When VClBr3 [Pmn2_1, #31] (at 1 gigapascals) is calculated with rVV10, the density of states within about 0.2 eV of the Fermi level is 0.895 states/eV per atom, the spin polarisation near the Fermi level is 100 % and the largest spin moment on one atom is 0.933 μB.